At the r2SCAN+rVV10 level, Cr(CO)6 on an amorphous Al2O3 film surface with [OH] = 7.2 nm⁻² (non-dissociative adsorption, θ = 0.90 nm⁻²) (remark: one small patch, and a learned potential made the glass; the surface is metastable, as it has a lower form; a bond of the surface opens) shows a length of the shortest O-H···O H-bond, measured from the surface H atom to the acceptor of 2.02 Å and a largest change in Cr–C bond distance upon adsorption of -0.022 Å. According to r2SCAN+rVV10, Fe(acac)3 adsorbed on α-cristobalite SiO2(101) with 4.9 single silanols per nm² (non-dissociative adsorption, θ = 0.61 nm⁻²) has a length of the shortest O-H···O H-bond, measured from the surface H atom to the acceptor of 1.69 Å, a largest change in Fe–O bond distance upon adsorption of 0.070 Å and a largest change in C–O bond distance upon adsorption of 0.016 Å. According to r2SCAN+rVV10, 1,2,4-triazole adsorbed on TiN(111), with a full layer of NH in the places of the next N (coverage 1.08 per nm², intact) (remark: an idealized termination) has a length of the shortest N-H···N H-bond, measured from the surface H atom to the acceptor of 2.22 Å, a largest change in N–H bond distance upon adsorption of 0.016 Å, a largest change in C–N bond distance upon adsorption of -0.004 Å and a largest N-N bond length change upon adsorption of -0.001 Å. At the r2SCAN+rVV10 level, SiH2(NMe2)2 adsorbed on Si(100)-(2×1), with one OH and one H on each dimer, and every OH on the same side of the row (non-dissociative adsorption, θ = 0.85 nm⁻²) shows a shortest H···N hydrogen-bond distance (surface O-H donor) of 1.79 Å, a largest change in Si–N bond distance upon adsorption of 0.026 Å and a largest change in C–N bond distance upon adsorption of 0.022 Å.